One He atom in standard-density a-SiO<sub>2</sub> network prepared by the bond-switch technique (lowest-energy site in one cell, centered 3.07 Å from the nearest atom of the pristine glass, shortest contact He–O 3.08 Å) was studied in r2SCAN+rVV10 (remark: not checked against measurements; the glass is a bond-switching model), where its ΔE<sub>sol</sub> (free gas → dissolved state, negative if exothermic) equals -0.04 eV and its solution-energy zero-point correction ΔE<sub>ZPE</sub> equals 0.01 eV.
A Rh<sub>Mo</sub> center in molybdenum (space group Im-3m) was studied in RPBE on r2SCAN geometries (remark: not checked against measurements), where its impurity formation energy of Rh with μ_Rh = E<sub>bulk</sub>(Rh) equals 0.52 eV.
One Ne atom in organosilicate glass (SiCOH) with CH3/Si = 1/3 (Si<sub>30</sub>C<sub>10</sub>O<sub>55</sub>H<sub>30</sub> model) (lowest-energy site in one cell, centered 2.84 Å from the nearest atom of the pristine glass, shortest contact Ne–H 2.84 Å) was studied in rev-vdW-DF2 on r2SCAN+rVV10 geometries (remark: not checked against measurements; the glass is a bond-switching model), where its ΔE<sub>sol</sub> (free gas → dissolved state, negative if exothermic) equals -0.09 eV.
One triplet O2 molecule in fluorosilicate glass (SiOF) with 7% F (modelled as Si36F8O68) (at one cell's lowest site, centred 3.02 Å from the nearest atom of the undisturbed glass, closest contact O to F 3.02 Å) was studied in r2SCAN+rVV10 (remark: not checked against measurements; the glass is a bond-switching model; the search can miss sites where the gas takes an electron or reacts), where its ΔE<sub>sol</sub> (free gas → dissolved state, negative if exothermic) equals -0.31 eV and its solution-energy zero-point correction ΔE<sub>ZPE</sub> equals 0.02 eV.
Within DD-PBE0 on r2SCAN geometries, ruthenium interstitial in amorphous Zn<sub>2</sub>SiO<sub>4</sub> (charge state +3, E<sub>F</sub> at midgap, averaged over the lowest-energy site of each cell) (remark: not checked against measurements; a learned potential made the glass) is found to have a dissolution energy with respect to a free Ru atom of -4.29 eV.
One N2 molecule in amorphous SiOCN containing 11 atomic percent hydrogen (modeled as Si<sub>40</sub>O<sub>40</sub>N<sub>18</sub>C<sub>10</sub>H<sub>14</sub>) (lowest-energy site in one cell, centered 2.97 Å from the nearest atom of the pristine glass, shortest contact N–H 2.47 Å) was studied in r2SCAN on r2SCAN+rVV10 geometries (remark: not checked against measurements; the glass is a bond-switching model; for the intact gas, which may also react with the glass), where its ΔE<sub>sol</sub> (free gas → dissolved state, negative if exothermic) equals -0.07 eV.
Zn on Si's site in TaSi2 (space group P6222) (rich limits set by the pure elements or spontaneous vacancies, ignoring other compounds) was studied in optB86b-vdW on r2SCAN geometries (remark: not checked against measurements), where its heat of solution of bulk zinc at the Ta-rich limit equals -0.05 eV and its heat of solution of bulk zinc at the Si-rich limit equals 0.63 eV.
Within r2SCAN, an extra Zn atom in organosilicate glass (SiCOH) with one methyl group to three Si (charge state +1, E<sub>F</sub> at midgap, averaged over the lowest-energy site of each cell) (remark: not checked against measurements; the glass is a bond-switching model) is found to have a solution energy with bulk zinc as the reference state of 2.42 eV and a dissolution energy with respect to a free Zn atom of 0.95 eV.
Within PBEsol on r2SCAN geometries, an Ag<sub>Ni</sub> center in nickel monosilicide (space group Pnma) (remark: not checked against measurements) is found to have a solution energy of Ag relative to bulk Ag and bulk Ni of 2.43 eV.
H trapped at a vacancy of C in MoC (space group P-6m2) (H next to 6 Mo and 8 C, including the vacancy's formation, H taken from H2 gas, removed C referred to the pure element) was studied in RPBE on rescaled r2SCAN geometries (remark: not checked against measurements), where its solution energy E<sub>sol</sub> excluding zero-point energy equals 2.03 eV and its solution energy including r2SCAN zero-point energy equals 2.03 eV.
Within HSE06 on r2SCAN geometries, ruthenium interstitial in amorphous Hf<sub>2</sub>Si<sub>2</sub>O<sub>5</sub>N<sub>2</sub> (charge state +1, E<sub>F</sub> at midgap, averaged over the lowest-energy site of each cell) (remark: not checked against measurements; a learned potential made the glass) is found to have a dissolution energy with respect to a free Ru atom of -3.10 eV.
Within optB86b-vdW on r2SCAN geometries, a Hf<sub>Al</sub> center in titanium trialuminide (space group I4/mmm) (energetically preferred site among the inequivalent ones) (remark: not checked against measurements) is found to have a solution energy of Hf relative to bulk Hf and bulk Al of 0.50 eV.